Computed values

Q: What does r²SCAN give for As substituting for Ge at the interface between GeO2 and the Ge(001) substrate (1.55×10¹⁴ per cm²) (remark: a nearly equal site gives another shift; energies inside the oxide are probably several eV too high; an idealized interface; this method failed its lab check)?
A: The energy for O-site substitution in the GeO2 interior with respect to the main interfacial site is 0.48 eV.

Q: What does r2SCAN+rVV10 give for hexagonal MgTe(11-20) deposited on pyrochlore La2Zr2O7(110)?
A: The separation work is 0.56 J/m2, the shortest interatomic distance across the interface is 1.95 angstrom and the interfacial dipole is 1.43 eV.

Q: What does HSE06 + SOC give for InAs0.0625P0.9375/AlAs0.5Sb0.5 on InP(001)?
A: The ΔE_c (AlAs0.5Sb0.5 relative to InAs0.0625P0.9375) is 0.648 eV, the ΔE_v (InAs0.0625P0.9375 relative to AlAs0.5Sb0.5) is -0.391 eV, the computed bandgap of InAs0.0625P0.9375 is 1.309 eV and the computed bandgap of AlAs0.5Sb0.5 is 1.566 eV.

Q: What does r2SCAN with HSE06 band edges give for crystalline Hf3MoN4/amorphous Al2O3 (remark: a learned potential made the glass; doubtful)?
A: The hole barrier height is 3.33 eV.